Simulation summary

* an O vacancy near the interface of Al2O3 on Si(001), 6.7 Å into the amorphous Al2O3 from interface 2, the lower (001) face of Si against Al2O3, at a site bonded to 3 Al: HSE06 (remark: one site in one model; this method missed its lab check) isotropic Al-27 hyperfine coupling of the atom with the most spin (charge state +1) 526.4 MHz